Simulation summary

The (010) surface of Lu-Pt-Ni-Bi compound Lu₃Pt₂NiBi₃ (Imm2) (13.7 Å film) was studied in GGA-PBEsol, where its work function equals 3.70 eV. Within LDA, an atomically thin sheet of PtZrP₂F₂ (Pm) (2 layers) (remark: doubtful) is found to have a work function of 4.97 eV. the Cd(101) surface (I4/mmm) (13.9 Å film) was studied in LDA, where its work function equals 4.54 eV. As measured, Cd (P63/mmc) has a work function of 4.11 eV (photoelectric). Within LDA, the ordered SnS₀.₂Se₀.₈(11-20) surface (R-3m) (6.3 Å film) is found to have a work function of 4.36 eV. The (11-20) surface of β-Nb2N (P-31m) (10.5 Å film) was studied in GGA-PBE, where its work function equals 3.48 eV. the Hf₃CN₂(001) surface (Immm) (19.3 Å film) was studied in r²SCAN, where its work function equals 2.72 eV. The (11-20) surface of tungsten chromium phosphide WCr₂P₃ (P-6m2) (7.8 Å film) was studied in GGA-PBEsol (remark: doubtful), where its work function equals 4.73 eV. A sheet of Fe2STe was studied in LDA (remark: doubtful), where its work function equals 4.84 eV. Within WC, the SiC₂(11-20) surface (P-3m1) (7.3 Å film) is found to have a work function of 4.75 eV. The (110) surface of Al2MnCu (P4/mmm) (5.9 Å film) was studied in r²SCAN, where its work function equals 4.70 eV. The (100) surface of WCrSi4 (Cmmm) (9.0 Å film) was studied in GGA-PBE (remark: doubtful), where its work function equals 4.32 eV. the NiFe₂NO(110) surface (I4mm) (7.9 Å film) was studied in GGA-PBE, where its work function equals 4.40 eV. Substitutional antimony on the platinum site in a sheet of platinum selenide PtSe₂ (1 in 12) was studied in LDA (remark: doubtful: a missing or small moment may come from starting with too little spin, or none), where its work function equals 4.80 eV. An atomically thin sheet of ordered W₀.₅Mo₀.₅Te₂ (Pmn2₁) (2 layers) was studied in GGA-PBE, where its work function equals 4.33 eV. Within GGA-PBEsol, the (010) surface of cobalt nickel germanide CoNiGe₂ (Pmn2₁) (5.3 Å film) is found to have a work function of 4.74 eV. A (11-20)-oriented slab of Sr-La compound SrLa (about 8 Å thick, with Ba for the outermost Sr) was studied in GGA-PBE, where its work function equals 2.42 eV. The (10-10) surface of tantalum niobium carbide Ta₂NbC₃ (P-3m1) (5.4 Å film) was studied in rev-vdW-DF2, where its work function equals 4.63 eV. the CrB-type CaSi(100) surface (13.5 Å film) was studied in r²SCAN, where its work function equals 3.62 eV. Within optB88-vdW, the ordered NbAs₀.₅P₀.₅(100) surface (Imm2) (5.0 Å film) is found to have a work function of 4.83 eV. the trigonal Te(0001) surface (P3₂21) (17.9 Å film) was studied in GGA-PBE, where its work function equals 4.95 eV. Experimentally, Te (hexagonal, P3121) has a work function of 4.95 eV. Within WC, the (001) surface of titanium nitride TiN (8.4 Å film) is found to have a work function of 2.80 eV. Experiment gives TiN (Fm-3m) a work function of 3.74 eV (approximate value). The (11-20) surface of Mo-Ru compound MoRu (P-6m2) (6.8 Å film) was studied in GGA-PBE, where its work function equals 4.21 eV. The (11-20) surface of Pd-Au compound PdAu (R-3m) (8.5 Å film) was studied in GGA-PBEsol, where its work function equals 5.16 eV. The (100) surface of strontium copper oxide SrCu₂O₃ (Cmmm) (7.8 Å film) was studied in LDA (remark: doubtful), where its work function equals 4.51 eV.